DFT results

At the RPBE//r2SCAN+rVV10 level, the reaction Hf(OtBu)4 → C16H35HfO4* + H* (by C-H scission; Hf(OtBu)4 = tetrakis(tert-butoxo)hafnium) on clean Ru(0001) (in-plane cell area 1.57 nm²) (remark: not checked against measurements) shows a reaction energy (from the separated reactants to the adsorbed products) of 2.12 eV.
At the r2SCAN+rVV10//rev-vdW-DF2 level, the reaction cyclo[CH(Si)CHCHCHCH]* → (Cp)* + Si* on Ni/Si-terminated NiSi(111) (remark: not checked against measurements) shows a reaction energy (each species adsorbed separately) of -0.70 eV.
At the ωB97M-V//r2SCAN+rVV10 level, the reaction N-H* + Hf(NMe2)4 → N-Hf(NMe2)3* + HNMe2 (Hf(NMe2)4 = tetrakis(dimethylamido)hafnium) on AlN(0001) with 3/4 ML NH₂ and 1/4 ML NH₃ on the top-layer Al atoms (in-plane cell area 1.00 nm²) (remark: not checked against measurements; includes a surface proton's move; the gaseous product is hardly bound there; the polar slab has an unscreened field) shows a reaction energy (from the separated reactants to the adsorbed products) of -0.28 eV.
At the RPBE//r2SCAN+rVV10 level, the etch step (*Si)SiH3 + H(g) → *Si• + SiH4(g) (H• breaking the last Si-Si back bond; once the site has reacted with 2 H2) on Si₀.₅Ge₀.₅(100) 2×1 with a single H bonded to each dimer atom (Si site, starting bond distances to H/H/H/Si = 1.49/1.49/1.49/2.35 Å, 1.22 nm² cell) (remark: not checked against measurements; one random arrangement of the alloy) shows a reaction energy (from the separated reactants to the separated products) of -1.98 eV, a reaction energy (from the separated reactants to the adsorbed products, before desorption) of -1.79 eV and a desorption energy of the gaseous product of -0.18 eV.
According to optB88-vdW//r2SCAN+rVV10, the reaction CF3C2H4SH → C3H4F3S* + H* (by S-H scission) on clean W(110) (in-plane cell area 1.13 nm²) (remark: not checked against measurements) has a reaction energy (from the separated reactants to the adsorbed products) of -3.04 eV.
According to RPBE//r2SCAN+rVV10, the reaction PhSH → SPh* + H* (by S-H scission, with the H going to the surface's N; PhSH = benzenethiol) on clean TiN(100) (in-plane cell area 1.16 nm²) (remark: not checked against measurements) has a reaction energy (from the separated reactants to the adsorbed products) of 0.19 eV.
At the HSE06-D3(BJ)//r2SCAN+rVV10 level, the reaction O-H* + Ru(EtCp)2 → O-Ru(EtCp)* + EtCpH (Ru(EtCp)2 = bis(ethylcyclopentadienyl)ruthenium) at a full inhibitor layer of bis(dimethylamino)dimethylsilane (bound by SiMe2(NMe2)2 + H* → SiC4H12N* + C2H7N; 2.0 per nm²), less one molecule per cell, on OH- and NH-terminated β-Si₃N₄(0001) (6.0 OH/nm², 6.0 NH/nm²) (in-plane cell area 1.50 nm²) (remark: not checked against measurements; the slab has a lower form) shows a reaction energy (from the separated reactants to the adsorbed products) of 0.39 eV and a reaction energy (from the separated reactants to the separated products) of 1.82 eV.
According to rev-vdW-DF2//r2SCAN+rVV10, the ligand transfer F* + TiCl4 → Cl* + TiFCl3, which hands Cl to a top Hf atom (originally bonded to 5 F and 3 O) on fluorinated (1̄11) surface of monoclinic HfO₂ with 18.3 F atoms per nm² (1.31 nm² slab cell) (remark: not checked against measurements; the ligand ends on another atom; the starting site has a lower form; the surface is metastable, as it has a lower form) has a reaction energy (from the separated reactants to the separated products) of 0.13 eV and a desorption energy of the gaseous product of 0.15 eV.
At the RPBE//rev-vdW-DF2 level, the reaction AlH(CH3)2Br* + TaBr4* → Al(CH3)2Br* + TaHBr4* on Al-terminated Al3Ta(110) (remark: this method puts whole depositions too far uphill) shows a reaction energy (each species adsorbed separately) of 0.22 eV.
According to rev-vdW-DF2, the reaction CH3C(CH)NCHCHN* → CH3C(C)NCHCHN* + H* on Al/Ni-terminated NiAl(110) (remark: not checked against measurements) has a reaction energy (each species adsorbed separately) of 0.23 eV.
According to r2SCAN+rVV10, the reaction MoO2Cl2 → MoO2Cl* + Cl* at a full inhibitor layer of butylamine (bound by BuNH2 → C4H10N* + ½ H2; 5.9 per nm²), less one molecule per cell, on clean Mo(110) (in-plane cell area 1.54 nm²) (remark: not checked against measurements; the inhibitors move aside, over an unknown barrier) has a reaction energy (from the separated reactants to the adsorbed products) of -4.18 eV.
At the HSE06-D3(BJ)//r2SCAN+rVV10 level, the reaction H* + H* → H2(g) (recombinative desorption) at the two atoms of one dimer (C-H and C-H) on H-covered diamond(001)-2×1 (in-plane supercell area 1.01 nm²) (remark: not checked against measurements) shows a reaction energy (to the separated products) of 3.98 eV, a reaction energy (to the adsorbed products, before desorption) of 3.90 eV and a desorption energy of the gaseous product of 0.08 eV.
At the HSE06-D3(BJ)//r2SCAN+rVV10 level, the etch step (*Ge)2GeCl2 → the surface without it + GeCl2(g) (GeCl2 leaving; once the site has reacted with 1 HCl) on Ge(100)-(2×1):Cl with one Cl on each dimer atom (1.28 nm² slab cell) (remark: r2SCAN+rVV10 missed its lab check on desorption; includes the strain of a crowded layer) shows a reaction energy (to the separated products) of 2.12 eV and a desorption energy of the gaseous product of 0.77 eV.
At the r2SCAN+rVV10 level, the reaction MoCl5 → MoCl4* + Cl* at a full inhibitor layer of butylphosphonic acid (bound by BuPO3H2 + OH* → PC4H10O3* + H2O; 4.5 per nm²), less one molecule per cell, on hydroxylated monoclinic ZrO2(-111), with 4.5 bridging OH per nm² (1.33 nm² cell) (remark: not checked against measurements; a product has no bond to the surface, and might desorb; a surface atom is drawn up, over an unknown barrier; the reference layer relaxed to a lower form) shows a reaction energy (from the separated reactants to the adsorbed products) of -1.60 eV.
At the RPBE//rev-vdW-DF2 level, the reaction Zr(N(CH3)2)2* → Zr(CH3NCH2)(N(CH3)2)* + H* on Si-terminated ZrSi2(021) (axes c < a < b) (remark: this method puts whole depositions too far uphill) shows a reaction energy (each species adsorbed separately) of -0.16 eV.
At the rev-vdW-DF2 level, the reaction Ru(acac)2* → Ru(CH3C(O)CC(CH3)O)(acac)* + H* on Ru/Si-terminated CsCl-type RuSi(110) (acac: acetylacetonate) (remark: this method puts whole depositions too far uphill) shows a reaction energy (each species adsorbed separately) of 0.18 eV.
At the rev-vdW-DF2//r2SCAN+rVV10 level, the reaction Ru(tmm)(CO)3 → Ru(tmm)(CO)2* + CO* (Ru(tmm)(CO)3 = tricarbonyl(trimethylenemethane)ruthenium) at a full inhibitor layer of aniline (bound by aniline → C6H6N* + H*; 4.5 per nm²), less one molecule per cell, on bare (001) face of TiSi₂ in the C54 structure (Strukturbericht notation) (in-plane cell area 1.57 nm²) (remark: not checked against measurements; a spectator ligand has slipped on or left its metal; other bonds change too; the inhibitors move aside, over an unknown barrier; the slab has a lower form) shows a reaction energy (from the separated reactants to the adsorbed products) of 0.53 eV.
According to RPBE//rev-vdW-DF2, the reaction cyclo[C(CH2CH3)(SiH)CHCHCHCH]* → cyclo[C(CH2CH3)(Si)CHCHCHCH]* + H* on Si-terminated IrSi(011) (axes b < a < c) (remark: not checked against measurements) has a reaction energy (each species adsorbed separately) of -0.02 eV.
According to optB88-vdW//rev-vdW-DF2, *CH₃OH + *Cl → *CH₃O + *HCl on Ni(111) (remark: not checked against measurements) has a reaction energy (each species adsorbed separately) of 1.06 eV.
At the optB88-vdW//rev-vdW-DF2 level, the reaction AlH(CH3)* → AlH* + CH3* on Al-terminated θ-CuAl2(001) (remark: this method puts whole depositions too far uphill) shows a reaction energy (each species adsorbed separately) of 0.20 eV.
According to optB88-vdW//rev-vdW-DF2, the reaction CoCp2* → Co(cyclo[CCHCHCHCH])(Cp)* + H* on Co/Si-terminated CoSi(100) (remark: this method puts whole depositions too far uphill) has a reaction energy (each species adsorbed separately) of -1.04 eV.
At the RPBE//rev-vdW-DF2 level, the reaction Al(C2H5)Br2* → Al(C2H5)Br* + Br* on Al/Sc-terminated Al3Sc(111) (remark: this method puts whole depositions too far uphill) shows a reaction energy (each species adsorbed separately) of -0.24 eV.
At the optB88-vdW//r2SCAN+rVV10 level, the reaction [C6H13S]* + MoCl5 → Cl* + [C6H13S]MoCl4 at a full inhibitor layer of hexanethiol (bound by HexSH + OH* → C6H13S* + H2O; 4.5 per nm²), less one molecule per cell, on amorphous Al₂O₃ with 7.2 OH per 100 Å² of surface (in-plane cell area 1.11 nm²) (remark: not checked against measurements; in the adsorbed product the ligand only bridges to the surface; one patch of a glass that a learned potential made; the slab has a lower form) shows a reaction energy (from the separated reactants to the adsorbed products) of -1.70 eV.
According to rev-vdW-DF2, the reaction Ti(CH3)2* → Ti(CH3)* + CH3* on Si-terminated TiSi(210) (axes b < c < a) (remark: this method puts whole depositions too far uphill) has a reaction energy (each species adsorbed separately) of 0.78 eV.